First-principles data

a collision-limit estimate on ωB97M-V//PBE0-D3(BJ) run on the gas-phase reaction TiCp2(NH2)2 → TiCp2(NH2) + NH2 (remark: not checked against measurements; unsure, as CCSD(T) disagrees) finished: upper bound on log10(k∞/s⁻¹) at 200 °C = -4.5, upper bound on log10(k∞/s⁻¹) at 300 °C = -0.6, upper bound on log10(k∞/s⁻¹) at 400 °C = 2.2
HSE06 ΔSCF on r2SCAN+rVV10 geometries run on bare tetragonal SrTiO3(001), TiO2-ended, surface Sr atom (bonded to 12 O; 1.8 Å below the surface's top heavy atom; one of 8 alike) (remark: its lab check passed, but had no case like this; the real surface's full reconstruction is left out; its calibration, in a metal, may not carry over) finished: Sr 3d5/2 binding energy (referenced to the vacuum level, calibrated to one measured line) = 137.73 eV
HSE06-D3(BJ)//r2SCAN+rVV10 run on CoCl₂(101̄4) slab, reaction Co* + 2 Cl* + HBr(g) → Co vacancy + CoClBr(g) + HCl(g) at a top Co atom (originally bonded to 5 Cl), periodic surface cell, 1.49 nm² in area (remark: r2SCAN+rVV10 missed its lab check on which materials etch) finished: ΔE_rxn per atom removed (overall reaction) = 2.88 eV
DFT-HSE06 run on rutile SnO2 (P42/mnm), N on O's site next to a vacancy of O, charge +2, spin 1/2, about C2v symmetry, nucleus: O with 3 Sn at 2.04 to 2.11 Å, 2.85 Å from the atom with the most spin, mean of 4 alike finished: isotropic ¹⁷O hyperfine constant A_iso = -1.61 MHz, anisotropic ¹⁷O hyperfine coupling constant b (A∥ = a + 2b) = -3.37 MHz, ¹⁷O quadrupole coupling constant = 6.54 MHz, quadrupole asymmetry parameter = 0.35, net unpaired spin inside the atomic Voronoi polyhedron = 0.015 electrons, spin-up minus spin-down p occupation in the atom's PAW sphere = 0.013 electrons
r2SCAN+rVV10 run on ZrO₂:La (Pca2₁, 6.25% cation-site substitution, 1.56% of O sites vacant for charge balance), (001) film, in-plane biaxial strain -2%, a single quasi-random Zr₃₀La₂O₆₃ configuration (remark: not checked against measurements) finished: unit-cell parameter a = 5.194 angstrom, b-axis lattice constant = 4.985 angstrom, unit-cell dimension along the c axis = 5.200 angstrom
transition-state theory on RPBE with r2SCAN+rVV10's prefactor run on single molybdenum adatom on the (111) surface of TiN with a full monolayer of oxygen where the next nitrogen layer would be (remark: the same calculation in r2SCAN+rVV10 missed its lab check on barriers; an idealized termination) finished: per-path rate constant for hopping in the lowest-barrier direction at 25 °C = 3.1e-05 s⁻¹, per-path rate constant for hopping in the lowest-barrier direction at 100 °C = 0.11 s⁻¹, per-path rate constant for hopping in the lowest-barrier direction at 250 °C = 1200 s⁻¹, per-path rate constant for hopping in the lowest-barrier direction at 400 °C = 200000 s⁻¹
detailed balance with unit sticking on rev-vdW-DF2 run on SiCl₃N(C(CH₃)(NCH(CH₃)₂))(CH(CH₃)₂) adsorbate on the Co/Si-terminated CoSi(100) slab (remark: this method missed its lab check on binding energies; a lower, chelated state may have been missed) finished: log10 of the thermal desorption rate constant k_des in s⁻¹ at 200 °C = 9.6, log10 of the thermal desorption rate constant k_des in s⁻¹ at 300 °C = 11.2, log10 of the thermal desorption rate constant k_des in s⁻¹ at 400 °C = 12.2
RPBE run on Σ79 (10 7 3)[-111] symmetric tilt grain boundary in bcc Mo (remark: not checked against measurements) finished: separation energy = 3.72 J/m^2